Computed values

rhombohedral ordered Ge₂.₅Si₁.₅C (R3m) ((0001) biaxial strain, ε∥ = +3%, ε⊥ = 0) was studied in MACE-MPA-0 (machine-learned potential), where its total energy per atom referenced to zero strain equals 17.40 meV per atom and its direction-averaged in-plane stress σip (positive for tension) equals 4.920 GPa.